DFT results

B4AsP3 (1 1 0) [Pmn21] was studied in r²SCAN, where its surface energy equals 1.58 J/m².

Zr25Pd3Ge12 [I4/mcm] was studied in r²SCAN, where its formation energy equals -0.72 eV per atom.

YHf2ZrN4 [P21/m] was studied in r²SCAN, where its volume equals 12.4 Å³ per atom.

ScCu2P2 [I4/mmm] was studied in r²SCAN, where its magnetic moment equals 0.00 μB per atom.

The (102) surface of LiCu2SbS4 [I-4] was studied in r2SCAN+rVV10 (remark: may be polar), where its surface energy equals 0.56 J/m².

Within HSE06, NbVO2F6 [Cm] is found to have a calculated least direct gap of 4.37 eV and a calculated band gap with spin-orbit coupling of 4.37 eV.

Within r²SCAN, Zr4Nb2C5As [P63/mmc] is found to have a magnetic moment of 0.00 μB per atom.

Within r²SCAN, Cr4ZrN5 (2 0 1) [C2/m] is found to have a surface energy of 1.71 J/m².